Calculated properties

According to r2SCAN+D3(BJ)+SOC, a neutral Mg vacancy (8-fold site) in Mg3La4Zn (P4/mmm) (32-atom cell) has a mean density of states in a window of roughly ±0.4 eV centred on EF of 1.037 states/eV per atom.

According to WC, vanadium incorporated on the cobalt sublattice (6-fold site) in cubic Hf4Co7Ge6 (No. 229) (14.3% V) (remark: doubtful: the average over energy may be far from the value at the Fermi level itself, and can even change the other way) has a mean density of states in a window of roughly ±0.4 eV centred on EF of 0.754 states/eV per atom.

According to HSE06, neutral boron at an interstitial site in tetragonal Sr2MnFeO6 (No. 123) (40-atom cell) has a mean density of states in a window of roughly ±0.4 eV centred on EF of 0.042 states/eV per atom, a spin polarization P close to the Fermi level of 100 %, a net spin magnetization integrated over the cell of 31 μB and a highest spin moment of any atom of 3.893 μB.

At the r2SCAN level, niobium incorporated on the titanium sublattice (3-fold site) in trigonal WTiC2 (No. 157) (1 in 9) shows a mean density of states in a window of roughly ±0.4 eV centred on EF of 0.417 states/eV per atom.

According to MN15-L, Y4SbBi3 (P2/c) (remark: doubtful) has a mean density of states in a window of roughly ±0.4 eV centred on EF of 0.148 states/eV per atom.

At the HSE06 level, a neutral Sc vacancy (site 1 of 2) in ScAuGa (P-6m2) (36-atom cell) (remark: doubtful) shows a mean density of states in a window of roughly ±0.4 eV centred on EF of 0.320 states/eV per atom.

At the r2SCAN+rVV10+SOC level, monoclinic NbW3Se6Te2 (No. 6) shows a mean density of states in a window of roughly ±0.4 eV centred on EF of 0.282 states/eV per atom.

At the MS-PBEl level, neutral hydrogen at an interstitial site in tetragonal Ta5AlSi2 (No. 140) (32-atom cell) shows a mean density of states in a window of roughly ±0.4 eV centred on EF of 0.277 states/eV per atom.

At the r2SCAN+SOC level, trigonal La3Pt9ZnB2 (No. 164) shows a mean density of states in a window of roughly ±0.4 eV centred on EF of 0.228 states/eV per atom.

At the optB88-vdW level, neutral boron at an interstitial site in tetragonal Ca2Pd4PAs3 (No. 115) (40-atom cell) shows a mean density of states in a window of roughly ±0.4 eV centred on EF of 0.381 states/eV per atom.

According to PBEsol, NdPdGe2 (Cmcm) (remark: doubtful: the run may have ended in a false, metastable or unconverged electronic or spin state) has a mean density of states in a window of roughly ±0.4 eV centred on EF of 2.023 states/eV per atom and a spin polarization P close to the Fermi level of 78.62 %.

At the HSE06 level, strontium incorporated on the yttrium sublattice in trigonal Y3AuAl3Ge2 (No. 157) (1 in 9) shows a mean density of states in a window of roughly ±0.4 eV centred on EF of 0.352 states/eV per atom.

According to HSE06, a neutral Au vacancy (next to 8 Au and 4 Pd) in PdAu6Cu (P4/mmm) (32-atom cell) has a mean density of states in a window of roughly ±0.4 eV centred on EF of 0.252 states/eV per atom.

According to rev-vdW-DF2, monoclinic HfTe3 (No. 11) has a mean density of states in a window of roughly ±0.4 eV centred on EF of 0.311 states/eV per atom.

According to HSE12, tetragonal Nb3Mo (No. 123) has a mean density of states in a window of roughly ±0.4 eV centred on EF of 0.911 states/eV per atom.

At the N12 level, BaPd2P (I41/amd) shows a mean density of states in a window of roughly ±0.4 eV centred on EF of 0.396 states/eV per atom.

According to HSE06, Sb substituting for Bi (5-fold site) in AuSnBi2 (P4/nmm) (1 in 16) has a mean density of states in a window of roughly ±0.4 eV centred on EF of 0.474 states/eV per atom.

According to PBEsol, zirconium incorporated on the hafnium sublattice in tetragonal ScHfCoZn (No. 99) (12.5% Zr) (remark: doubtful: the cells may be in different spin or electronic states, so their differences needn't come from the stated change) has a mean density of states in a window of roughly ±0.4 eV centred on EF of 0.788 states/eV per atom.

According to r2SCAN, NiCuAl2 (Fm-3m) has a mean density of states in a window of roughly ±0.4 eV centred on EF of 0.221 states/eV per atom.

According to LDA, the neutral nitrogen vacancy in tetragonal Y4CNO2 (No. 139) (32-atom cell) has a mean density of states in a window of roughly ±0.4 eV centred on EF of 0.250 states/eV per atom.

According to PBEsol, MgSc2ZrO (P2/m) has a mean density of states in a window of roughly ±0.4 eV centred on EF of 0.637 states/eV per atom.

According to vdW-DF-cx, Ba2Mg17 (R-3m) has a mean density of states in a window of roughly ±0.4 eV centred on EF of 0.497 states/eV per atom.

At the TM level, tetragonal IrRh8 (No. 139) shows a mean density of states in a window of roughly ±0.4 eV centred on EF of 1.315 states/eV per atom.

At the r2SCAN level, the neutral zinc vacancy in tetragonal YPdZnGe2 (No. 119) (25-atom cell) shows a mean density of states in a window of roughly ±0.4 eV centred on EF of 0.261 states/eV per atom.

At the rev-vdW-DF2 level, Ti7NbN8 (R-3m) shows a mean density of states in a window of roughly ±0.4 eV centred on EF of 0.433 states/eV per atom.

According to r2SCAN+rVV10, cobalt incorporated on the zinc sublattice in tetragonal SrAu2ZnSn (No. 119) (1 in 5) has a mean density of states in a window of roughly ±0.4 eV centred on EF of 0.448 states/eV per atom, a spin polarization P close to the Fermi level of -8.81 %, a net spin magnetization integrated over the cell of 1.941 μB and a highest spin moment of any atom of 1.999 μB.

At the HSE12 level, oxygen incorporated on the nitrogen sublattice in tetragonal LaRh2Si2N (No. 139) (1 in 5) shows a mean density of states in a window of roughly ±0.4 eV centred on EF of 0.240 states/eV per atom.

At the HSE06 level, Pb substituting for Ga (site 2 of 2) in In2GeGa2Te5 (Cm) (1 in 6) shows a mean density of states in a window of roughly ±0.4 eV centred on EF of 0.257 states/eV per atom.

At the WC level, tetragonal In4SbTe3 (No. 139) shows a mean density of states in a window of roughly ±0.4 eV centred on EF of 0.357 states/eV per atom.

At the r2SCAN+SOC level, monoclinic Y12SiGeTe6Se4 (No. 12) shows a mean density of states in a window of roughly ±0.4 eV centred on EF of 0.394 states/eV per atom.

At the HSE06 level, monoclinic Y6Zn5Sn (No. 12) shows a mean density of states in a window of roughly ±0.4 eV centred on EF of 0.553 states/eV per atom.

According to LDA, neutral boron at an interstitial site in rhombohedral Zr3N2 (No. 167) (30-atom cell) has a mean density of states in a window of roughly ±0.4 eV centred on EF of 0.441 states/eV per atom.